r2SCAN run on α-quartz silicon dioxide, B–P defect pair (B_Si–P_Si), charge 0, C1 symmetry, local vibrational mode: the 5th highest of 6, in a phonon gap finished: mode kinetic energy fraction on the 3rd-largest contributor of 3 nearby Si atoms = 0.02
r²SCAN+rVV10 run on β-Si3N4(0001) with NH2 and NH coverages of 6.0 and 6.0 nm⁻², band of the rock of NH2 bonded to Si (the 3rd highest in wavenumber of 3 such; one mode per cell) at the reacting site after the step N-H* + Hf(NMe2)4 → N-Hf(NMe2)3* + HNMe2, 1.5 nm² cell (remark: not checked against measurements; the product may have lower forms; less sure, as it couples to atoms that were held) finished: surface-normal component of the infrared intensity per cell = 1.7 km/mol
DD-PBE0 on HSE06 geometries run on m-zirconium dioxide, substitutional La impurity at the Zr site, charge +1, spin 1, about C1 symmetry, nucleus: Zr with 7 O at 2.03 to 2.45 Å, 2.06 Å from the atom with the most spin (remark: a lower, rearranged state exists; the isotropic part lacks core polarization) finished: axial hyperfine parameter b of ⁹¹Zr (defined by A∥ = a + 2b) = 0.41 MHz
r²SCAN-D4//PBE0-D3(BJ) run on gas-phase reaction AlHF2 → AlHF + F (remark: not checked against measurements) finished: reaction enthalpy ΔrH at T = 298 K = 643.7 kJ mol⁻¹
HSE06 on r²SCAN geometries run on amorphous 1:2:1 indium-gallium-zinc oxide, O atom (bonded to 1 Ga and 3 Zn at 1.88 to 2.08 Å), defect-free, quenched sample 1 (remark: such values missed their lab check; a learned potential made the glass) finished: ¹⁷O NMR quadrupolar coupling parameter C_Q = -2.54 MHz
r²SCAN+rVV10 on rescaled r²SCAN geometries run on W (tungsten) [Im-3m], O–vacancy complex, vacancies in equilibrium, under 1 bar of O2, if no compound forms (remark: not checked against measurements) finished: log10 of the oxygen solubility (atoms per host atom) at 100 °C = -18.9, log10 of the oxygen solubility (atoms per host atom) at 400 °C = -12.1, log10 of the oxygen solubility (atoms per host atom) at 800 °C = -8.9
a mean-field microkinetic model on r²SCAN+rVV10//rev-vdW-DF2 (worse than guessing on published processes) run on thermally activated (plasma-free) ALD of MoSi2 on tetragonal MoSi2(112) with Si termination, half-cycles in the order MoBr4, SiH3Cl, doses: 10 Pa for 2 s then 100 Pa for 10 s, with 5 s purges (remark: this model missed its lab check; growth from the precursor alone may be false; some by-products' volatility is assumed; self-limited growth, off the film's composition; the outcome rests on a by-product's vapour pressure, which is very unsure) finished: net Mo growth per cycle at 400 °C = 0.65 atoms/nm², net Si growth per cycle at 400 °C = 0.41 atoms/nm²
r²SCAN-D4//ωB97X-D3(BJ) run on dissociative attachment process e + SnH3F → H⁻ + SnH2F in the gas phase (remark: not checked against measurements) finished: thermodynamic energy threshold E_thr at 0 K = 2.37 eV